Calculated properties

compound & space group & functional & volume [Å³ per atom] \\
\hline
Ti$_{5}$AlPb$_{2}$ & I4/mcm & DFT-PBEsol & 18.1 \\